Calculated properties

When hexagonal ZnIn [P6₃/mmc, #194] is calculated with HSE06, the V/N is 21.8 Å³ per atom.

When tetragonal Mg₆LaTi [P4/mmm, #123] is calculated with LDA (remark: not the ground state; doubtful), the V/N is 22.1 Å³ per atom.

We ran r2SCAN on InSnSb [P3m1] and found that its V/N is 29.5 Å³ per atom.

When Pd7Cd [Fm-3m] is calculated with PET-MAD-S 1.6 (machine-learned potential), the V/N is 15.3 Å³ per atom.